Simulation summary

Compound  Space group  Functional  Volume [Å^3/atom]
EuMgGa  Pnma, No. 62  DFT-PBE  26